{"compound": "Sc₂RuPt₃Si₄", "space_group": "P4̄m2, tetragonal", "method": "r²SCAN", "Drude plasma frequency [eV]": 3.85, "root-mean-square Fermi velocity [×10⁵ m/s]": 5.31, "electrical resistivity times electron MFP [×10⁻¹⁶ Ω m²]": 17.9, "minimum plasma frequency [eV]": 2.46, "highest plasma frequency ω_p in any direction [eV]": 4.39, "ρ_0λ along the best axis [×10⁻¹⁶ Ω m²]": 13.7}
{"compound": "Hf6AgAs2", "space_group": "P-62m", "method": "r²SCAN", "Drude plasma frequency [eV]": 3.35, "root-mean-square Fermi velocity [×10⁵ m/s]": 3.65, "electrical resistivity times electron MFP [×10⁻¹⁶ Ω m²]": 16.8, "minimum plasma frequency [eV]": 2.10, "highest plasma frequency ω_p in any direction [eV]": 4.99, "ρ_0λ along the best axis [×10⁻¹⁶ Ω m²]": 7.57}